Simulation summary

At the r²SCAN level, the GaZn₂CuY₄(112̄0) surface in R3̄m (7.4 Å film) shows a mean nearest-neighbour (NN) spacing of 2.994 Å, a slab thickness d between the centres of the outermost atoms of 5.134 Å and a minimum distance between any two atoms of 2.789 Å.